Relaxed structures from a DFT study of BH3 adsorbed on Ru(0001) precovered with 3.1 Me-amd per nm²

They can include metastable forms and reference structures, such as a clean host or a free molecule. Learned potentials proposed many of the starting structures, and made any amorphous part.

A slab (BC20H48N10Ru100), relaxed in rev-vdW-DF2 with the first 50 atoms held:
179
Lattice="13.5531 0 0 -6.7765 11.7373 0 0 0 25" pbc="T T F"
Ru 0 1.565 6
Ru 2.711 1.565 6
Ru 5.421 1.565 6
Ru 8.132 1.565 6
Ru 10.842 1.565 6
Ru -1.355 3.912 6
Ru 1.355 3.912 6
Ru 4.066 3.912 6
Ru 6.777 3.912 6
Ru 9.487 3.912 6
Ru -2.711 6.26 6
Ru 0 6.26 6
Ru 2.711 6.26 6
Ru 5.421 6.26 6
Ru 8.132 6.26 6
Ru -4.066 8.607 6
Ru -1.355 8.607 6
Ru 1.355 8.607 6
Ru 4.066 8.607 6
Ru 6.776 8.607 6
Ru -5.421 10.955 6
Ru -2.711 10.955 6
Ru 0 10.955 6
Ru 2.711 10.955 6
Ru 5.421 10.955 6
Ru 1.355 0.782 8.138
Ru 4.066 0.782 8.138
Ru 6.777 0.782 8.138
Ru 9.487 0.782 8.138
Ru 12.198 0.782 8.138
Ru 0 3.13 8.138
Ru 2.711 3.13 8.138
Ru 5.421 3.13 8.138
Ru 8.132 3.13 8.138
Ru 10.843 3.13 8.138
Ru -1.355 5.477 8.138
Ru 1.355 5.477 8.138
Ru 4.066 5.477 8.138
Ru 6.777 5.477 8.138
Ru 9.487 5.477 8.138
Ru -2.711 7.825 8.138
Ru 0 7.825 8.138
Ru 2.711 7.825 8.138
Ru 5.421 7.825 8.138
Ru 8.132 7.825 8.138
Ru -4.066 10.172 8.138
Ru -1.355 10.172 8.138
Ru 1.355 10.172 8.138
Ru 4.066 10.172 8.138
Ru 6.777 10.172 8.138
Ru -1.355 3.913 10.242
Ru -0.009 1.556 10.286
Ru 2.712 1.556 10.267
Ru 5.428 1.57 10.28
Ru 8.119 1.57 10.287
Ru 10.855 1.555 10.279
Ru 1.36 3.919 10.28
Ru 4.069 3.911 10.257
Ru 6.784 3.905 10.287
Ru 9.487 3.912 10.292
Ru 5.423 6.241 10.262
Ru -2.718 6.264 10.275
Ru 0.008 6.259 10.288
Ru 2.701 6.26 10.273
Ru 8.135 6.259 10.283
Ru -4.064 8.607 10.268
Ru -1.353 8.604 10.273
Ru 1.347 8.606 10.266
Ru 4.059 8.616 10.267
Ru 6.789 8.615 10.258
Ru -5.432 10.95 10.266
Ru -2.7 10.956 10.264
Ru 0.003 10.959 10.276
Ru 2.71 10.951 10.28
Ru 5.423 10.952 10.308
Ru 1.383 0.793 12.309
Ru 4.037 0.787 12.306
Ru 9.46 0.756 12.309
Ru 2.728 3.1 12.31
Ru 10.852 3.1 12.342
Ru -1.375 5.528 12.347
Ru 4.07 5.487 12.297
Ru 6.757 5.498 12.308
Ru -2.705 7.84 12.308
Ru 2.733 7.823 12.303
Ru 5.394 7.778 12.281
Ru -1.349 10.152 12.3
Ru 1.336 10.168 12.309
Ru 12.207 0.715 12.428
Ru 6.739 0.794 12.404
Ru 0.075 3.099 12.35
Ru 5.429 3.142 12.404
Ru 8.204 3.139 12.408
Ru 1.39 5.492 12.398
Ru 9.456 5.493 12.387
Ru 0.011 7.808 12.435
Ru 8.099 7.857 12.36
Ru 6.793 10.102 12.361
Ru -4.052 10.2 12.397
Ru 4.038 10.166 12.393
B -1.304 3.933 13.801
H 11.27 3.246 14.223
H -0.186 3.383 14.153
H -1.362 5.155 14.206
H 5.525 7.871 14.322
N 7.418 8.89 14.252
H 8.959 1.041 14.446
N 12.309 0.311 14.511
N 6.388 0.903 14.487
N 5.569 3.078 14.484
N 8.735 3.14 14.469
N 9.263 5.404 14.474
N 1.411 5.643 14.484
N 0.046 7.53 14.529
N -4.264 10.235 14.487
N 4.005 10.291 14.481
H 2.57 3.892 14.568
H 4.904 5.061 14.631
H -3.696 7.407 14.593
H 2.89 8.518 14.599
H 0.184 10.647 14.564
H 0.598 1.29 14.715
H -1.439 8.985 14.715
H -2.747 11.65 14.699
C 6.372 8.171 14.984
C 9.117 1.899 15.134
C 5.975 1.994 15.148
C 9.079 4.256 15.127
C -5.232 9.545 15.054
C 5.431 4.312 15.245
C 0.734 6.573 15.165
C 3.168 9.371 15.244
C 4.702 11.211 15.153
C -0.268 1.011 15.34
C 2.055 4.586 15.256
C 9.674 6.553 15.266
C -3.435 11.076 15.337
C -0.034 11.465 15.267
H 10.182 1.905 15.423
H 6.746 7.233 15.433
C -0.808 8.363 15.367
H 6.427 4.735 15.491
H 2.224 9.835 15.584
H -0.665 1.954 15.765
H 1.321 3.991 15.832
H -2.942 6.346 15.813
H 5.901 8.796 15.76
H 2.736 0.059 15.918
H 2.82 4.976 15.948
H -0.846 11.133 15.931
H 0.87 11.614 15.887
H 8.512 1.679 16.03
H 8.906 6.858 16
H -1.476 7.762 16.008
H -0.226 9.031 16.026
H -2.83 10.48 16.044
H 3.691 8.958 16.127
H 0.1 0.383 16.168
H 4.865 4.183 16.182
C 9.346 4.203 16.616
C -5.329 9.487 16.561
C 5.941 2.019 16.664
C 0.709 6.531 16.679
C 4.528 11.318 16.657
H 10.435 4.16 16.803
H 7.681 8.605 16.914
H 3.476 11.155 16.928
H 11.598 0.57 17.025
H 4.908 2.166 17.021
H -0.189 5.994 17.035
H -4.326 9.467 17.009
H -5.841 10.378 16.963
H 6.322 1.098 17.113
H 6.536 2.858 17.053
H 8.892 3.326 17.087
H 8.964 5.099 17.122
H 1.582 6.015 17.09
H 0.679 7.539 17.11
H 5.122 10.565 17.204

A slab (BC20H48N10Ru100), relaxed in rev-vdW-DF2 with the first 50 atoms held:
179
Lattice="13.5531 0 0 -6.7765 11.7373 0 0 0 25" pbc="T T F"
Ru 0 1.565 6
Ru 2.711 1.565 6
Ru 5.421 1.565 6
Ru 8.132 1.565 6
Ru 10.842 1.565 6
Ru -1.355 3.912 6
Ru 1.355 3.912 6
Ru 4.066 3.912 6
Ru 6.777 3.912 6
Ru 9.487 3.912 6
Ru -2.711 6.26 6
Ru 0 6.26 6
Ru 2.711 6.26 6
Ru 5.421 6.26 6
Ru 8.132 6.26 6
Ru -4.066 8.607 6
Ru -1.355 8.607 6
Ru 1.355 8.607 6
Ru 4.066 8.607 6
Ru 6.776 8.607 6
Ru -5.421 10.955 6
Ru -2.711 10.955 6
Ru 0 10.955 6
Ru 2.711 10.955 6
Ru 5.421 10.955 6
Ru 1.355 0.782 8.138
Ru 4.066 0.782 8.138
Ru 6.777 0.782 8.138
Ru 9.487 0.782 8.138
Ru 12.198 0.782 8.138
Ru 0 3.13 8.138
Ru 2.711 3.13 8.138
Ru 5.421 3.13 8.138
Ru 8.132 3.13 8.138
Ru 10.843 3.13 8.138
Ru -1.355 5.477 8.138
Ru 1.355 5.477 8.138
Ru 4.066 5.477 8.138
Ru 6.777 5.477 8.138
Ru 9.487 5.477 8.138
Ru -2.711 7.825 8.138
Ru 0 7.825 8.138
Ru 2.711 7.825 8.138
Ru 5.421 7.825 8.138
Ru 8.132 7.825 8.138
Ru -4.066 10.172 8.138
Ru -1.355 10.172 8.138
Ru 1.355 10.172 8.138
Ru 4.066 10.172 8.138
Ru 6.777 10.172 8.138
Ru -1.355 3.914 10.242
Ru -0.002 1.551 10.255
Ru 2.709 1.574 10.266
Ru 5.405 1.574 10.258
Ru 8.148 1.568 10.274
Ru 10.835 1.56 10.278
Ru 1.363 3.914 10.29
Ru 4.063 3.913 10.281
Ru 6.781 3.917 10.278
Ru 9.476 3.902 10.299
Ru -2.714 6.25 10.283
Ru 2.71 6.243 10.274
Ru 0.002 6.256 10.287
Ru 5.425 6.267 10.285
Ru 8.129 6.272 10.285
Ru -4.067 8.6 10.256
Ru -1.344 8.6 10.258
Ru 1.347 8.61 10.266
Ru 4.077 8.614 10.266
Ru 6.787 8.605 10.292
Ru 0.004 10.944 10.273
Ru -5.418 10.959 10.267
Ru -2.701 10.961 10.264
Ru 2.706 10.958 10.3
Ru 5.415 10.95 10.266
Ru 1.365 0.782 12.303
Ru 4.067 0.763 12.309
Ru 6.734 0.751 12.278
Ru 12.214 0.768 12.297
Ru 10.815 3.097 12.345
Ru 4.081 5.494 12.313
Ru -0.019 7.83 12.311
Ru 2.698 7.798 12.283
Ru 4.082 10.12 12.346
Ru -4.037 10.218 12.29
Ru -1.376 10.179 12.305
Ru 9.512 0.734 12.415
Ru 0.045 3.066 12.353
Ru 2.717 3.133 12.415
Ru 5.459 3.12 12.357
Ru 8.072 3.128 12.373
Ru -1.343 5.536 12.366
Ru 1.391 5.474 12.407
Ru 6.764 5.492 12.382
Ru 9.47 5.468 12.394
Ru 8.212 7.848 12.369
Ru -2.727 7.854 12.364
Ru 5.38 7.864 12.367
Ru 1.317 10.183 12.409
Ru 6.787 10.217 12.392
B -1.306 3.903 13.771
H 11.165 3.268 14.109
N 6.614 3.045 14.237
H -0.284 3.248 14.217
H -1.334 5.121 14.208
N -3.904 7.901 14.215
N 4.692 8.968 14.241
H 7.02 0.965 14.323
H 2.686 8.242 14.264
H -4.271 9.991 14.337
N 9.694 0.314 14.489
N 2.614 3.276 14.515
N 1.548 5.347 14.5
N 6.622 5.349 14.469
N 9.562 5.605 14.512
N 6.556 10.319 14.495
N 1.232 10.455 14.507
H 11.635 1.105 14.566
H 3.492 1.378 14.629
H 0.56 7.177 14.618
H -0.404 9.157 14.628
H 1.267 0.029 14.691
H 6.929 7.385 14.769
H 9.097 3.619 14.936
C 3.591 8.286 14.922
C 6.689 1.792 14.986
C 6.46 4.165 15.018
C -3.741 6.792 15.012
C -3.855 9.163 14.953
C 5.596 9.606 15.054
C 10.783 0.913 15.247
C 2.068 4.306 15.167
H 3.835 7.252 15.221
H -2.833 9.463 15.242
C 2.059 11.277 15.163
C 3.082 2.145 15.308
C 0.909 6.384 15.296
C 6.625 6.504 15.349
C 0.181 9.815 15.292
C -6.254 11.26 15.325
H 5.728 1.48 15.426
C 9.514 4.493 15.45
H -0.139 0.3 15.745
H 10.512 1.887 15.693
H -0.527 10.552 15.721
H 7.462 1.849 15.774
H 10.519 4.216 15.819
H 0.018 6.006 15.835
H 5.627 6.689 15.779
H 3.218 8.848 15.794
H -4.501 9.126 15.85
H 2.264 1.672 15.882
H 11.149 0.253 16.048
H 3.881 2.426 16.015
H 1.59 6.844 16.037
H 0.584 9.199 16.119
H 7.328 6.372 16.193
H -5.717 10.782 16.163
H 8.891 4.738 16.328
C -3.257 6.957 16.433
C 6.095 4.064 16.48
H -2.554 7.797 16.507
C 5.517 9.479 16.559
C 1.996 4.325 16.68
H 5.259 4.747 16.698
C 1.979 11.354 16.676
H 5.798 3.054 16.774
H -2.741 6.053 16.776
H 5.043 8.539 16.864
H 0.945 4.343 17.011
H 6.525 9.508 16.995
H 4.946 10.302 17.02
H 0.932 11.432 16.998
H 9.292 0.484 17.073
H 2.479 3.461 17.141
H 6.933 4.367 17.129
H 2.47 5.234 17.082
H -4.086 7.159 17.134
H 2.387 10.448 17.157

A slab (BC20H48N10Ru100), relaxed in rev-vdW-DF2 with the first 50 atoms held:
179
Lattice="13.5531 0 0 -6.7765 11.7373 0 0 0 25" pbc="T T F"
Ru 0 1.565 6
Ru 2.711 1.565 6
Ru 5.421 1.565 6
Ru 8.132 1.565 6
Ru 10.842 1.565 6
Ru -1.355 3.912 6
Ru 1.355 3.912 6
Ru 4.066 3.912 6
Ru 6.777 3.912 6
Ru 9.487 3.912 6
Ru -2.711 6.26 6
Ru 0 6.26 6
Ru 2.711 6.26 6
Ru 5.421 6.26 6
Ru 8.132 6.26 6
Ru -4.066 8.607 6
Ru -1.355 8.607 6
Ru 1.355 8.607 6
Ru 4.066 8.607 6
Ru 6.776 8.607 6
Ru -5.421 10.955 6
Ru -2.711 10.955 6
Ru 0 10.955 6
Ru 2.711 10.955 6
Ru 5.421 10.955 6
Ru 1.355 0.782 8.138
Ru 4.066 0.782 8.138
Ru 6.777 0.782 8.138
Ru 9.487 0.782 8.138
Ru 12.198 0.782 8.138
Ru 0 3.13 8.138
Ru 2.711 3.13 8.138
Ru 5.421 3.13 8.138
Ru 8.132 3.13 8.138
Ru 10.843 3.13 8.138
Ru -1.355 5.477 8.138
Ru 1.355 5.477 8.138
Ru 4.066 5.477 8.138
Ru 6.777 5.477 8.138
Ru 9.487 5.477 8.138
Ru -2.711 7.825 8.138
Ru 0 7.825 8.138
Ru 2.711 7.825 8.138
Ru 5.421 7.825 8.138
Ru 8.132 7.825 8.138
Ru -4.066 10.172 8.138
Ru -1.355 10.172 8.138
Ru 1.355 10.172 8.138
Ru 4.066 10.172 8.138
Ru 6.777 10.172 8.138
Ru -1.355 3.913 10.242
Ru -0.009 1.556 10.286
Ru 2.712 1.556 10.267
Ru 5.428 1.57 10.28
Ru 8.119 1.57 10.287
Ru 10.855 1.555 10.279
Ru 1.36 3.919 10.28
Ru 4.069 3.911 10.257
Ru 6.784 3.905 10.287
Ru 9.487 3.912 10.292
Ru 5.423 6.241 10.262
Ru -2.718 6.264 10.275
Ru 0.008 6.259 10.288
Ru 2.701 6.26 10.273
Ru 8.135 6.26 10.283
Ru -4.064 8.607 10.268
Ru -1.353 8.604 10.273
Ru 1.347 8.606 10.266
Ru 4.059 8.616 10.267
Ru 6.789 8.615 10.258
Ru -5.432 10.95 10.266
Ru -2.7 10.956 10.264
Ru 0.003 10.959 10.276
Ru 2.71 10.951 10.28
Ru 5.423 10.952 10.309
Ru 1.383 0.793 12.309
Ru 4.037 0.787 12.306
Ru 9.46 0.756 12.309
Ru 2.728 3.1 12.311
Ru 10.852 3.1 12.342
Ru -1.375 5.528 12.347
Ru 4.07 5.487 12.297
Ru 6.757 5.498 12.308
Ru -2.705 7.841 12.307
Ru 2.733 7.823 12.303
Ru 5.394 7.778 12.281
Ru -1.349 10.153 12.299
Ru 1.336 10.169 12.309
Ru 12.206 0.715 12.428
Ru 6.74 0.794 12.404
Ru 0.075 3.099 12.35
Ru 5.429 3.142 12.404
Ru 8.204 3.139 12.408
Ru 1.39 5.492 12.398
Ru 9.456 5.494 12.387
Ru 0.011 7.809 12.434
Ru 8.099 7.858 12.36
Ru 6.793 10.102 12.361
Ru -4.053 10.2 12.396
Ru 4.038 10.166 12.393
B -1.304 3.934 13.802
H 11.27 3.246 14.222
H -0.186 3.383 14.154
H -1.362 5.155 14.207
H 5.533 7.859 14.321
N 7.418 8.892 14.253
H 8.961 1.042 14.446
N 12.306 0.31 14.511
N 6.39 0.903 14.487
N 5.569 3.077 14.484
N 8.735 3.141 14.469
N 9.261 5.405 14.475
N 1.411 5.644 14.485
N 0.044 7.531 14.529
N -4.263 10.236 14.485
N 4.004 10.289 14.481
H 2.572 3.895 14.568
H 4.902 5.06 14.631
H -3.699 7.408 14.594
H 2.905 8.506 14.6
H 0.184 10.647 14.563
H 0.594 1.289 14.718
H -1.44 8.986 14.713
H -2.733 11.637 14.699
C 6.372 8.173 14.986
C 9.118 1.901 15.134
C 5.976 1.993 15.149
C 9.077 4.257 15.127
C -5.231 9.548 15.054
C 5.43 4.311 15.245
C 0.733 6.574 15.165
C 3.17 9.366 15.242
C 4.7 11.209 15.153
C -0.272 1.011 15.341
C 2.055 4.588 15.256
C 9.668 6.555 15.267
C -3.431 11.074 15.335
C -0.032 11.465 15.267
H 10.183 1.907 15.423
H 6.75 7.241 15.446
C -0.81 8.363 15.366
H 6.425 4.736 15.491
H 2.218 9.823 15.57
H -0.67 1.954 15.765
H 1.322 3.991 15.831
H -2.951 6.349 15.819
H 5.892 8.802 15.752
H 2.743 0.067 15.907
H 2.819 4.979 15.949
H -0.842 11.134 15.933
H 0.874 11.614 15.884
H 8.513 1.679 16.03
H 8.895 6.862 15.996
H -1.479 7.761 16.005
H -0.23 9.03 16.027
H 3.688 8.962 16.131
H -2.837 10.477 16.051
H 0.094 0.383 16.17
H 4.863 4.181 16.182
C 9.342 4.205 16.617
C -5.318 9.493 16.562
C 5.943 2.018 16.664
C 0.706 6.532 16.679
C 4.527 11.316 16.657
H 10.43 4.165 16.806
H 7.629 8.659 16.924
H 3.478 11.141 16.93
H 11.586 0.572 17.023
H 4.909 2.16 17.022
H -0.195 6 17.034
H -4.312 9.393 16.995
H -5.747 10.424 16.97
H 6.329 1.1 17.113
H 6.534 2.861 17.052
H 8.889 3.326 17.087
H 8.955 5.1 17.122
H 1.576 6.012 17.091
H 0.68 7.54 17.11
H 5.131 10.571 17.204

A slab (BC20H48N10Ru100), relaxed in rev-vdW-DF2 with the first 50 atoms held:
179
Lattice="13.5531 0 0 -6.7765 11.7373 0 0 0 25" pbc="T T F"
Ru 0 1.565 6
Ru 2.711 1.565 6
Ru 5.421 1.565 6
Ru 8.132 1.565 6
Ru 10.842 1.565 6
Ru -1.355 3.912 6
Ru 1.355 3.912 6
Ru 4.066 3.912 6
Ru 6.777 3.912 6
Ru 9.487 3.912 6
Ru -2.711 6.26 6
Ru 0 6.26 6
Ru 2.711 6.26 6
Ru 5.421 6.26 6
Ru 8.132 6.26 6
Ru -4.066 8.607 6
Ru -1.355 8.607 6
Ru 1.355 8.607 6
Ru 4.066 8.607 6
Ru 6.776 8.607 6
Ru -5.421 10.955 6
Ru -2.711 10.955 6
Ru 0 10.955 6
Ru 2.711 10.955 6
Ru 5.421 10.955 6
Ru 1.355 0.782 8.138
Ru 4.066 0.782 8.138
Ru 6.777 0.782 8.138
Ru 9.487 0.782 8.138
Ru 12.198 0.782 8.138
Ru 0 3.13 8.138
Ru 2.711 3.13 8.138
Ru 5.421 3.13 8.138
Ru 8.132 3.13 8.138
Ru 10.843 3.13 8.138
Ru -1.355 5.477 8.138
Ru 1.355 5.477 8.138
Ru 4.066 5.477 8.138
Ru 6.777 5.477 8.138
Ru 9.487 5.477 8.138
Ru -2.711 7.825 8.138
Ru 0 7.825 8.138
Ru 2.711 7.825 8.138
Ru 5.421 7.825 8.138
Ru 8.132 7.825 8.138
Ru -4.066 10.172 8.138
Ru -1.355 10.172 8.138
Ru 1.355 10.172 8.138
Ru 4.066 10.172 8.138
Ru 6.777 10.172 8.138
Ru 2.711 6.268 10.242
Ru 0.005 1.571 10.276
Ru 2.714 1.568 10.312
Ru 5.413 1.568 10.305
Ru 8.123 1.563 10.26
Ru 10.844 1.569 10.279
Ru -1.355 3.914 10.284
Ru 1.36 3.909 10.284
Ru 4.06 3.909 10.294
Ru 6.772 3.912 10.274
Ru 9.497 3.904 10.274
Ru -2.705 6.249 10.26
Ru 0 6.262 10.284
Ru 5.423 6.271 10.265
Ru 8.132 6.256 10.264
Ru -4.066 8.61 10.259
Ru -1.352 8.609 10.258
Ru 1.343 8.625 10.268
Ru 4.066 8.604 10.258
Ru 6.779 8.608 10.271
Ru -5.43 10.955 10.297
Ru -2.71 10.965 10.283
Ru -0.001 10.966 10.277
Ru 2.707 10.96 10.27
Ru 5.438 10.966 10.271
Ru 6.79 0.81 12.331
Ru 9.488 0.796 12.313
Ru 12.194 0.785 12.318
Ru 0.012 3.109 12.314
Ru 8.124 3.132 12.314
Ru 1.34 5.476 12.347
Ru 6.797 5.471 12.299
Ru 9.46 5.465 12.297
Ru -2.711 7.793 12.276
Ru -0.037 7.825 12.304
Ru 2.702 7.921 12.346
Ru -4.075 10.131 12.301
Ru 4.049 10.214 12.285
Ru 4.056 0.738 12.418
Ru 1.352 0.763 12.411
Ru 10.847 3.131 12.417
Ru 2.718 3.15 12.417
Ru 5.421 3.167 12.409
Ru -1.356 5.464 12.411
Ru 4.11 5.515 12.352
Ru 8.156 7.782 12.384
Ru 5.468 7.871 12.354
Ru -1.342 10.133 12.36
Ru 6.774 10.112 12.371
Ru 1.33 10.22 12.411
B 2.717 6.374 13.796
H 1.657 5.742 14.165
H 3.804 5.847 14.223
H 2.639 7.621 14.181
N 6.039 8.868 14.26
H 4.395 10.187 14.347
N -1.126 9.6 14.388
N 1.523 0.487 14.486
N 3.854 0.554 14.512
N 2.892 3.328 14.503
N 10.922 3.32 14.51
N 5.22 3.433 14.478
N -1.35 5.261 14.508
N 7.974 7.609 14.475
H -2.591 8.092 14.524
N 1.048 10.355 14.503
H 12.996 0.262 14.551
H 9.67 6.39 14.629
H 5.942 0.607 14.714
H 9.432 1.874 14.663
H 0.831 3.029 14.689
H 7.295 3.267 14.685
H -0.435 7.133 14.661
H -3.184 9.752 14.764
H 2.816 11.417 14.752
C 6.91 8.142 15.037
C -2.336 9.077 14.98
C 4.92 9.451 14.994
C 4.051 3.565 15.122
C -0.015 9.81 15.103
C 2.684 0.446 15.152
C 6.434 3.664 15.248
C -1.93 4.249 15.166
C 0.295 0.313 15.252
C 10.19 2.344 15.307
C 1.677 3.38 15.303
C -0.723 6.297 15.317
C 8.859 6.765 15.276
H 4.179 8.698 15.305
C 5.044 0.583 15.353
H 6.62 4.744 15.408
C 2.069 10.914 15.377
H 1.438 4.407 15.628
H 10.846 1.539 15.694
H 8.336 5.883 15.683
H 0.203 5.959 15.818
H 7.072 11.112 15.834
H 0.1 1.159 15.94
H 5.241 10.038 15.874
H 5.074 1.476 15.997
H 2.588 10.149 15.983
H -1.669 11.442 16.012
H -1.408 6.686 16.092
H 9.319 7.323 16.112
H -2.29 8.921 16.07
H 1.645 11.667 16.069
H 1.733 2.74 16.202
H 9.658 2.807 16.159
H 6.419 3.161 16.234
C 6.595 7.944 16.499
C 4.065 4.041 16.562
H 5.564 7.579 16.622
C 0.095 9.469 16.573
C 2.698 0.263 16.657
C -1.789 4.153 16.672
H 4.796 4.854 16.679
H 1.033 8.925 16.754
H 3.088 4.424 16.872
H -0.726 8.845 16.934
H -3.692 11 16.919
H 11.745 3.109 17.005
H -0.847 4.598 17.012
H 7.272 7.228 16.973
H 1.707 0.368 17.106
H 3.364 0.994 17.136
H 6.667 8.895 17.053
H -2.61 4.681 17.19
H 0.125 10.381 17.191
H 4.355 3.243 17.266

A slab (BC20H48N10Ru100), relaxed in rev-vdW-DF2 with the first 50 atoms held:
179
Lattice="13.5531 0 0 -6.7765 11.7373 0 0 0 25" pbc="T T F"
Ru 0 1.565 6
Ru 2.711 1.565 6
Ru 5.421 1.565 6
Ru 8.132 1.565 6
Ru 10.842 1.565 6
Ru -1.355 3.912 6
Ru 1.355 3.912 6
Ru 4.066 3.912 6
Ru 6.777 3.912 6
Ru 9.487 3.912 6
Ru -2.711 6.26 6
Ru 0 6.26 6
Ru 2.711 6.26 6
Ru 5.421 6.26 6
Ru 8.132 6.26 6
Ru -4.066 8.607 6
Ru -1.355 8.607 6
Ru 1.355 8.607 6
Ru 4.066 8.607 6
Ru 6.776 8.607 6
Ru -5.421 10.955 6
Ru -2.711 10.955 6
Ru 0 10.955 6
Ru 2.711 10.955 6
Ru 5.421 10.955 6
Ru 1.355 0.782 8.138
Ru 4.066 0.782 8.138
Ru 6.777 0.782 8.138
Ru 9.487 0.782 8.138
Ru 12.198 0.782 8.138
Ru 0 3.13 8.138
Ru 2.711 3.13 8.138
Ru 5.421 3.13 8.138
Ru 8.132 3.13 8.138
Ru 10.843 3.13 8.138
Ru -1.355 5.477 8.138
Ru 1.355 5.477 8.138
Ru 4.066 5.477 8.138
Ru 6.777 5.477 8.138
Ru 9.487 5.477 8.138
Ru -2.711 7.825 8.138
Ru 0 7.825 8.138
Ru 2.711 7.825 8.138
Ru 5.421 7.825 8.138
Ru 8.132 7.825 8.138
Ru -4.066 10.172 8.138
Ru -1.355 10.172 8.138
Ru 1.355 10.172 8.138
Ru 4.066 10.172 8.138
Ru 6.777 10.172 8.138
Ru -0.01 1.552 10.283
Ru 2.713 1.557 10.269
Ru 5.427 1.567 10.282
Ru 8.115 1.569 10.272
Ru 10.869 1.572 10.292
Ru -1.368 3.901 10.25
Ru 1.361 3.918 10.27
Ru 4.067 3.908 10.261
Ru 6.778 3.906 10.284
Ru 9.498 3.91 10.279
Ru 5.425 6.242 10.262
Ru -2.714 6.268 10.269
Ru 0.012 6.261 10.279
Ru 2.704 6.257 10.273
Ru 8.129 6.266 10.272
Ru -4.062 8.607 10.267
Ru -1.353 8.604 10.271
Ru 1.348 8.605 10.269
Ru 4.061 8.614 10.269
Ru 6.791 8.617 10.26
Ru 2.711 10.945 10.275
Ru -5.429 10.95 10.266
Ru -2.697 10.958 10.265
Ru 0.005 10.956 10.271
Ru 5.421 10.952 10.309
Ru 9.466 0.747 12.286
Ru 1.387 0.796 12.31
Ru 4.04 0.791 12.31
Ru 0.024 3.115 12.338
Ru 2.721 3.098 12.314
Ru -1.365 5.478 12.33
Ru 4.077 5.487 12.299
Ru 6.771 5.489 12.305
Ru -2.699 7.844 12.307
Ru 2.74 7.819 12.305
Ru 5.399 7.777 12.284
Ru -1.343 10.152 12.299
Ru 1.335 10.16 12.31
Ru 12.225 0.714 12.43
Ru 6.755 0.792 12.404
Ru 5.432 3.138 12.413
Ru 8.189 3.146 12.353
Ru 1.393 5.49 12.391
Ru 9.476 5.506 12.372
Ru 0.009 7.8 12.428
Ru 8.106 7.857 12.366
Ru 6.794 10.107 12.364
Ru -4.042 10.197 12.389
Ru 4.044 10.164 12.397
Ru 10.786 3.119 12.47
B -1.298 3.892 13.934
H -0.031 3.381 14.037
H -1.275 5.249 14.053
N 9.381 3.075 14.233
H 9.459 0.935 14.332
H 5.56 7.881 14.33
N 7.458 8.883 14.262
N 12.416 0.24 14.491
N 6.542 0.924 14.497
N 5.695 3.089 14.495
N 9.453 5.382 14.451
N 1.434 5.66 14.482
N 0.069 7.544 14.523
N -4.209 10.211 14.481
N 4.05 10.278 14.493
H 0.753 1.15 14.622
H 2.658 3.954 14.553
H 5.017 5.068 14.636
H 2.764 8.625 14.597
H 0.385 10.679 14.586
H -3.66 7.41 14.651
H -1.337 9.073 14.7
H -2.617 11.545 14.685
C 9.514 1.835 14.99
C 9.394 4.204 15.028
C 6.41 8.167 14.993
H -1.633 3.651 15.085
C -5.174 9.523 15.057
C 6.129 2.014 15.159
C 2.098 4.609 15.245
C 0.745 6.581 15.162
C 4.816 11.15 15.154
C -0.104 0.908 15.279
C 5.5 4.308 15.271
C 9.677 6.544 15.295
C 3.21 9.376 15.272
C -3.34 11.018 15.325
C 0.152 11.5 15.282
H 6.774 7.222 15.435
C -0.764 8.401 15.354
H 10.489 1.794 15.501
H 6.469 4.734 15.604
H 8.7 1.698 15.715
H -0.448 1.869 15.704
H 1.374 3.969 15.786
H 5.948 8.789 15.775
H 2.37 9.895 15.769
H 2.865 0.041 15.89
H 8.792 6.785 15.909
H 1.056 11.674 15.897
H 2.831 5.012 15.964
H -3.017 6.385 15.97
H -1.489 7.822 15.955
H 3.781 8.829 16.046
H -2.773 10.403 16.05
H -0.652 11.156 15.953
H 0.272 0.271 16.095
H -0.17 9.017 16.052
H 4.864 4.154 16.16
C 9.406 4.104 16.533
C -5.217 9.44 16.567
C 6.114 2.042 16.675
C 0.677 6.531 16.674
C 4.722 11.222 16.667
H 8.964 3.175 16.903
H 10.448 4.142 16.898
H 7.637 8.687 16.939
H 11.844 0.453 17.046
H 5.074 2.078 17.043
H 8.866 4.946 16.987
H -0.316 6.173 16.997
H -4.216 9.192 16.953
H -5.492 10.41 17.012
H 3.681 11.084 16.988
H 6.596 1.168 17.122
H 6.617 2.94 17.06
H 1.424 5.862 17.107
H 0.818 7.529 17.111
H 5.316 10.435 17.163
